- hexagonal CoLaZn [P-6m2], lattice fixed to that of LaIrZn: LAK spin polarization near the Fermi level -40.84 %, largest atomic spin magnetic moment 1.895 Bohr magnetons